{"formula": "dehydrated amorphous SiO2 surface exposing strained silicon atoms and bearing 1.4 free OH groups per square nanometer", "case": "surface O atom (bonded to H and Si, and to Hf of the adsorbate; 0.3 Å below the adsorbate-free surface's top heavy atom) beside intact adsorbed HfCl4, areal coverage of 0.69 per square nanometer", "xc": "r2SCAN+rVV10", "remark": "one small patch, and a learned potential made the glass; the surface is metastable, as it has a lower form; at best metastable, as a reacted form is lower", "bonded O–H distance [Å]": 0.97, "bonded O–Si distance [Å]": 1.68, "distance from surface O to the bonded Hf atom of the adsorbate [Å]": 2.30}